When In2SnS4 (space group Fd-3m) is calculated with HSE06, the theoretical minimum direct energy gap is 1.79 eV. When potassium tantalum manganese phosphide (K3TaMn2P4) (space group Cm) is calculated with r2SCAN+rVV10, the formation energy is -0.60 eV per atom. When TiV3O6 (space group R3) is calculated with r2SCAN+U, the mass density is 4.80 g/cm³ and the formation energy ΔEcp relative to the most competing phases is -2 meV atom⁻¹. We ran r2SCAN+U+rVV10 on nickel chromium chloride (Ni4CrCl10) (space group C2/m) and found that its magnetic moment per atom is 0.27 μB per atom.